HISS predicts that Hg replacing Hf in baddeleyite-type HfO₂ (spin magnetic moments of 0 and 1 μB in charge states +2 and +1, respectively) (remark: such values missed their lab check) has a vertical luminescence energy for conduction-band electron capture, initial defect charge +2 of 3.89 eV and an E_opt (vertical), electron photoionization to the conduction band from charge +1 of 6.47 eV.